DFT results

Calculations on one Ne atom in amorphous SiO2 of low density with transition-state theory on r2SCAN on r2SCAN+rVV10 geometries (remark: not checked against measurements; the glass is a bond-switching model; may be far too high, as there is hardly a barrier; uncertain by an order of magnitude or more; a real film may be far more permeable; in some cells the barrier is only a lower bound for its path, or a lower path may be missing, or the top is approximate, as no saddle converged) yield a log10 of the permeation coefficient in mol/(m·s·Pa) (low-pressure limit, 25 °C, median of 5 cells) of -12.4, a log10 of the permeation coefficient in mol/(m·s·Pa) (low-pressure limit, 200 °C, median of 5 cells) of -12.5, a log10 of the permeation coefficient in mol/(m·s·Pa) (low-pressure limit, 400 °C, median of 5 cells) of -12.5 and a log10 of the permeation coefficient in mol/(m·s·Pa) (low-pressure limit, 900 °C, median of 5 cells) of -12.4. Calculations on Re_Si in zinc-blende Ge₀.₅Si₀.₅ (modeled as ordered, q = -1 defects at 1E20/cm³, no phonon scattering by electrons or holes) with PBEsol (partly with r2SCAN force constants) + T-matrix and Boltzmann transport (remark: the same calculation in r2SCAN missed its lab check on dopants that give free carriers; the real, disordered material conducts heat much less well) yield an avg. phonon-defect scattering rate (ΔIFC only, f = 0.5 THz) of 0.011 ns⁻¹, an avg. phonon-defect scattering rate (ΔIFC only, f = 1 THz) of 0.20 ns⁻¹, an avg. phonon-defect scattering rate (ΔIFC only, f = 1.5 THz) of 1.5 ns⁻¹, an avg. phonon-defect scattering rate (ΔIFC only, f = 2 THz) of 19 ns⁻¹, an avg. phonon-defect scattering rate (ΔIFC only, f = 3 THz) of 70 ns⁻¹ and an avg. phonon-defect scattering rate (ΔIFC only, f = 4 THz) of 56 ns⁻¹. With r2SCAN+rVV10, we obtain for the reaction P-O + H2O → P-OH + H-O of one molecule with one P-O bond in phosphosilicate glass with one P to eight Si (modelled as Si32P4O74) (at one 1.59 Å bond picked as typical, with the attacked P bonded to 4 O, and the leaving O to 2 P at an angle of 133° to the bond) (remark: the glass is a bond-switching model; the highest of 2 saddles; the H passes by way of another atom; a higher saddle may lie on the way) a ΔZPE‡ relative to the separated gas molecule and glass host of 0.00 eV. With TASK on r2SCAN geometries, we obtain for zinc-blende SiC (3C, F-43m) with 6.25% P substitution on the C sublattice (3.0×10²¹ dopants/cm³) (neutral dopants arranged periodically, fixed undoped r2SCAN cell, without spin-orbit interaction) (remark: not checked against measurements) a number of conduction electrons per impurity atom of 1. Calculations on [SnCl₂(OH)₂(H₂O)₂](aq) + H⁺(aq) + Cl⁻(aq) = [SnCl₃(OH)(H₂O)₂](aq) + H₂O with r2SCAN-D4/SMD//B3LYP-D4 with 12 explicit outer waters (remark: not checked against measurements, and ωB97M-V/SMD's mean absolute error on binding constants is 1.8 log units) yield a base-10 logarithm of the equilibrium constant at 25 °C of 2.1. With harmonic transition-state theory on RPBE//rev-vdW-DF2, we obtain for SiH₃Cl(a) → SiH₃(a) + Cl(a) on NiSi(111)-Ni/Si (remark: a lower path, on which other bonds change too, may exist) a log10 of the reverse rate coefficient in s⁻¹ per surface site at 300 °C, for unit coverages of the reacting species of -4.1 and a base-10 logarithm of the reactive sticking coefficient at 300 °C of -10.2. Calculations on the fcc Ir(111)/Cl/fcc Ir(111) junction with 12.1 Cl atoms per nm² (layers from bottom to top, close-packed rows in parallel, the two leads related by a twin) with DFT (r2SCAN) (remark: an idealized interface) yield a net Bader charge of the Cl normalized to interface area of -4.6 e/nm². With hybrid DFT (HSE06), we obtain for an O vacancy with added H near the interface of SiO2 on 4H-SiC(11-20) (0.6 Å deep in a-SiO₂, measured from interface 1) (remark: one site in one model; the passivant doesn't stay bonded at the defect; not checked against measurements) an energy change on passivation with the atomic chemical potential set by H₂ molecules and the Fermi level at the center of the 4H-SiC bandgap (negative if energy is released) of 0.20 eV. With transition-state theory on optB88-vdW//r2SCAN+rVV10, we obtain for the reaction [C4H7O]* + MoF6 → F* + [C4H7O]MoF5* at a full inhibitor layer of butanal (bound by butanal → C4H7O* + ½ H2; 5.6 per nm²), less one molecule per cell, on clean TiN (100) facet (surface cell area 1.78 nm², p = 10 Pa) (remark: not checked against measurements; a lower path may exist; from a constrained structure, not a true saddle; the top may be a constrained point on the way into the layer; with estimated vibrations) a log10 k_fwd (k_fwd in s⁻¹, adsorbed reactant) at 400 °C of -0.1. With DFT (r2SCAN), we obtain for an O atom (neighbours Ga at 1.79 Å (which has 3 O), Ga at 1.84 Å (4 O), Ga at 2.01 Å (5 O); 2.57 Å from the defect) at an O vacancy (charge +1; the missing O was bonded to 2 Ga and 1 Zn; nearest metals Ga at 1.9 Å, Zn at 1.9 Å, Ga at 1.9 Å, Ga at 3.1 Å and Ga at 3.3 Å) in a-InGaZnO (In:Ga:Zn = 1:2:1) (remark: not checked against measurements; a learned potential made the glass; the structure isn't a minimum in HSE06; this form is never the stable one in HSE06) a Fermi contact coupling A_iso of ¹⁷O of -33.2 MHz, a ¹⁷O HFC tensor principal value of least magnitude of -19.9 MHz, an intermediate-magnitude principal value of the ¹⁷O hyperfine tensor of -20.7 MHz and a largest-magnitude principal value of the ¹⁷O hyperfine tensor of -59.1 MHz. Calculations on the gas-phase dissociative electron attachment e⁻ + SiH2(NsBu2) → SiH2⁻ + NsBu2 with ωB97M-V//ωB97X-D3(BJ) (remark: not checked against measurements) yield a thermochemical threshold at 0 K of 1.79 eV. Calculations on SiCl₂CH₃(a) → CH₃(a) + SiCl₂(a) at the Si-terminated CoSi₂(111) surface with harmonic transition-state theory on optB88-vdW//rev-vdW-DF2 (remark: the same calculation in rev-vdW-DF2 missed its lab check on barriers) yield a log10 of the forward rate constant in s⁻¹ at 200 °C of 2.3, a log10 of the forward rate constant in s⁻¹ at 300 °C of 4.0, a log10 of the forward rate constant in s⁻¹ at 400 °C of 5.3 and a log10 of the reverse rate coefficient in s⁻¹ per surface site at 300 °C, for unit coverages of the reacting species of 5.5. Calculations on a single Cu adatom on Cu(100) with Sn in a quarter of its top layer with RPBE (remark: not checked against measurements; the adatom is partly embedded, or the surface buckles under it; probably depends on the cell's size; the added element's arrangement is assumed) yield an activation energy for adatom exchange with a surface atom of 0.370 eV. Calculations on the Ru(CH₃C(O)CHC(CH₂)O) adspecies on (101̄1)-oriented Ru with RPBE//rev-vdW-DF2 (remark: the same calculation in rev-vdW-DF2 missed its lab check) yield a reaction energy to form it from solid ruthenium and gaseous CH₄, H₂O and H₂ of 6.65 eV. Calculations on the gas-phase electron-impact dissociative ionization GeFBr₃ + e⁻ → Br⁺ + GeFBr₂ + 2e⁻ with CCSD(T)//ωB97X-D3(BJ) (remark: not checked against measurements) yield a thermochemical threshold at 0 K of 14.88 eV. With r2SCAN+SOC + Boltzmann transport, we obtain for YNi₄Si (space group Cmmm, #65) (a < b setting) (remark: the same calculation in r2SCAN missed its lab check) a ρ_ph along the a axis at 373 K of 25.2 μΩ-cm, a phonon-limited electrical resistivity along b at 373 K of 15.6 μΩ-cm, a ρ_c(373 K), phonon-limited of 19.8 μΩ-cm and a direction-averaged phonon-limited resistivity at 373 K of 19.4 μΩ-cm. With ωB97M-V//ωB97X-D3(BJ), we obtain for the gas-phase dissociation BCl(NMe2) → BCl + NMe2 (remark: not checked against measurements) a BDE at 0 K of 3.56 eV. With ωB97M-V//ωB97X-D3(BJ), we obtain for the gas-phase ion-pair formation e⁻ + GeH2(OMe) → GeH2⁻ + OCH3⁺ (rearranged) + e⁻ (remark: not checked against measurements) a thermochemical threshold at 0 K of 8.68 eV. With DFT (r2SCAN), we obtain for V_O in monoclinic hafnium oxide (space group P2₁/c, #14) (O site surrounded by 4 Hf atoms averaging 2.20 Å away, m_tot(q = 0) = 0 μB, m_tot(q = -1) = 1 μB) (remark: from an extrapolated curve; such barriers missed their lab check, and real ones can be far lower) a classical electron capture barrier at charge 0 from the configuration coordinate diagram of 0.11 eV and a Marcus barrier height for electron trapping at the defect with charge 0 of 0.12 eV. Calculations on dissociative attachment (e + Ru(OAc) → OAc⁻ + Ru, gas phase) with CCSD(T)//ωB97X-D3(BJ) (remark: not checked against measurements; an atom's spin-orbit lowering may be too small) yield a thermochemical threshold at 0 K of 0.44 eV. Calculations on CH₃CHC* on the Si-terminated hexagonal MoSi₂(101̄1) surface with r2SCAN+rVV10//rev-vdW-DF2 (remark: the same calculation in rev-vdW-DF2 missed its lab check) yield a formation energy referenced to gas-phase CH₄ and H₂ of 2.74 eV. Calculations on Si_Ru in ruthenium aluminide (RuAl) (space group Pm3̄m, #221) with DFT-PBEsol (remark: not checked against measurements) yield an E_f − E_f,min for Si sites, Ru-rich limit bounded by zero native defect formation energy of 3.26 eV, an E_f − E_f,min for Si sites, Al-rich limit bounded by zero native defect formation energy of 0.99 eV and a ΔE_f relative to the most stable Si site (midpoint chemical potentials) of 2.12 eV. Calculations on the gas-phase ion-pair formation e⁻ + SiH2(iBu) → SiH(iBu)⁺ + H⁻ + e⁻ with B2GP-PLYP-D3(BJ)//ωB97X-D3(BJ) (remark: not checked against measurements) yield a thermochemical threshold at 0 K of 10.08 eV. Calculations on aqueous Si(CH3)3-OCH2CH3 (before any attack on the bond shown by the dash) with B3LYP-D4/C-PCM yield an internuclear distance of the scissile Si–O bond to the leaving group of 1.677 Å.